TaSiC₂ (P3m1, no. 156)
functional: MACE-MPA-0 (machine-learned potential)
elastic constant C44: 41.47 GPa
polycrystalline Poisson's ratio ν (Hill average): 0.356
longitudinal wave velocity of the polycrystalline aggregate: 5.597 km/s
speed of sound (shear waves, polycrystal): 2.644 km/s
θ_D from elastic constants: 381.0 K

CoCuIn₂ (Fm3̄m, no. 225)
functional: DFT-PBEsol
elastic constant C44: 64.86 GPa
free-carrier plasma energy averaged over all directions: 5.720 eV
ρ_0λ averaged over transport directions: 8.845 10⁻¹⁶ Ω m²
polycrystalline Poisson's ratio ν (Hill average): 0.366
longitudinal wave velocity of the polycrystalline aggregate: 4.311 km/s
speed of sound (shear waves, polycrystal): 1.983 km/s

InAl₂P₂As (I4̄m2, no. 119)
functional: PET-OMAD-S (machine-learned potential)
elastic constant C44: 44.87 GPa
polycrystalline Poisson's ratio ν (Hill average): 0.292
hardness (Vickers, empirical estimate): 5.196 GPa
longitudinal wave velocity of the polycrystalline aggregate: 5.624 km/s
speed of sound (shear waves, polycrystal): 3.045 km/s
θ_D from elastic constants: 356.8 K

CoPtIrAl3 (P4mm)
functional: PET-OMat-S (machine-learned potential)
elastic constant C44: 103.8 GPa
polycrystalline Poisson's ratio ν (Hill average): 0.362
longitudinal wave velocity of the polycrystalline aggregate: 4.952 km/s
speed of sound (shear waves, polycrystal): 2.304 km/s
θ_D from elastic constants: 325.3 K